Calculated properties

B2 ZrCu (+2% isotropic strain within the (111) plane) was studied in PET-OMat-S (machine-learned potential), where its average volume per atom equals 17.8 A^3/atom.

rhombohedral CrNbCSi in No. 160 (6 GPa) was studied in PBE+rVV10L, where its average volume per atom equals 12.2 A^3/atom.

Within rev-vdW-DF2, trigonal AlB5N3P3 in No. 156 is found to have an average volume per atom of 13.2 A^3/atom.

Within r²SCAN+D3(BJ), trigonal Sb3B5N8 in No. 156 is found to have an average volume per atom of 11.7 A^3/atom.